Calculated properties

L12 CeAl₃, (111) facet, 9.9 Å thick layer by r2SCAN (remark: doubtful) => average DOS within approximately ±0.2 eV of the Fermi level 1.331 states/eV per atom
Au (Fm-3m, No. 225) by r2SCAN => average DOS within approximately ±0.2 eV of the Fermi level 0.272 states/eV per atom, Fermi-surface average of vF 14.25 10⁵ m/s
Na-Cd-Pb compound Na₂CdPb (F-43m, No. 216), (110) facet, 8.0 Å thick layer by WC => average DOS within approximately ±0.2 eV of the Fermi level 0.414 states/eV per atom
Au2InGa2 (P63/mmc) by r2SCAN => average DOS within approximately ±0.2 eV of the Fermi level 0.324 states/eV per atom
MnPdGe (manganese palladium germanide) (P-62m, No. 189) by r2SCAN => average DOS within approximately ±0.2 eV of the Fermi level 0.288 states/eV per atom, spin polarisation near the Fermi level -10.40 %, largest local magnetic moment (spin contribution) 3.736 μB
WO2, (110) film, about 10 Å thick, with S for the outermost O by r2SCAN => average DOS within approximately ±0.2 eV of the Fermi level 0.382 states/eV per atom
Ti₂NbN₃ (titanium niobium nitride) (I4/mmm, No. 139), (110) facet, 8.6 Å thick layer by WC => average DOS within approximately ±0.2 eV of the Fermi level 0.475 states/eV per atom
Pd-Zn-Al compound PdZnAl₄ (R-3m, No. 166) by r2SCAN => average DOS within approximately ±0.2 eV of the Fermi level 0.282 states/eV per atom
ordered HfS₀.₅Se₀.₅Te (Pm, No. 6), two-dimensional structure, 2 layers thick by rev-vdW-DF2 => average DOS within approximately ±0.2 eV of the Fermi level 0.178 states/eV per atom
Au-Ga compound AuGa (Pnma, No. 62), (001) facet, 12.9 Å thick layer by optB88-vdW (remark: doubtful) => average DOS within approximately ±0.2 eV of the Fermi level 0.322 states/eV per atom
NbWS₄ (niobium tungsten sulfide) (Pm, No. 6) by PBE+D3(BJ) => average DOS within approximately ±0.2 eV of the Fermi level 0.440 states/eV per atom
HfZrS2Te2 (Pm) by PBE+D3(BJ) => average DOS within approximately ±0.2 eV of the Fermi level 0.215 states/eV per atom